Simulation summary

Cd3SSeTe(100) surface (Imm2, orthorhombic), film 8.9 angstroms in thickness by DFT-PBE => nearest-neighbor distance averaged over all atoms 2.616 Å, height difference between the highest and lowest nuclei in the film 7.131 Å, smallest interatomic separation 2.519 Å
Cd2HgS2Se(11-20) surface (P3m1, trigonal), film 8.5 angstroms in thickness by HSE06@PBE => electron affinity χ 4.42 eV
CoFe2Pd (Pmma, orthorhombic) by PET-OMat-S (machine-learned potential) => bulk modulus B_0 166 GPa
ordered ZnSe0.2Te0.8 (R3m, rhombohedral) by PET-MAD-S 1.6 (machine-learned potential) => bulk modulus B_0 49 GPa
ordered In0.8Ga0.2As (Cm, monoclinic), neutral As vacancy defect (site 2 of 5), 30 atoms per supercell by DFT-PBE => computed energy separation between the highest filled and lowest empty states 0.000 eV
Cd3Mg3S8Se4Zn6 (Cm, monoclinic) by DFT-PBE => CBM effective mass 0.16 mₑ
GeO6Si2 (C2, monoclinic) by DFT-PBEsol => cell volume per atom 13.1 Å3/atom
TaNi2, (110) film, about 11 Å thick by DFT-PBE => work function Φ 4.71 eV
AsIn, Si replacing In, dopant: Si, 3.7% by DFT-PBE => cell length a 6.174 Å, avg. dopant–NN distance (4 neighbors) 2.465 Å, change in average atomic volume -0.607 %
rock-salt ClCs(110) surface (Fm-3m, cubic), film 12.2 angstroms in thickness by DFT (LDA) (remark: doubtful: it includes the strain energy of another functional's geometry) => γ_surf 0.26 J/m^2
hcp Pt(11-20) surface, film 8.3 angstroms in thickness by DFT-PBE => γ_surf 1.80 J/m^2 [experiment: Pt (Fm-3m): mean surface energy = 2.28 J/m² (polycrystal)]
MgCd2S3 (Pmn21), (100) surface, 8.2 Å film by DFT-r2SCAN => ionization potential 6.45 eV
ordered TiSi0.75Ge0.25 (Fmmm, orthorhombic), neutral Ge vacancy defect, 32-atom host supercell, chemical potentials taken from the elemental phases by DFT-PBE => defect formation enthalpy ΔH_f 1.77 eV
In2BAs3 (Imm2), (100) surface, 7.8 Å film by PET-OMAD-S (machine-learned potential) => γ_surf 0.41 J/m^2
ordered Mg0.2Cd0.8Se (Cm, monoclinic), neutral Se vacancy defect (site 3 of 5), 30-atom host supercell, chemical potentials taken from the elemental phases by PET-OMat-S+D3(BJ) (machine-learned potential) => defect formation enthalpy ΔH_f 2.64 eV
ordered In0.4Ga0.6As0.8Sb0.2(11-20) surface (R3m, rhombohedral), film 4.2 angstroms in thickness by DFT (LDA) => electron affinity χ 3.83 eV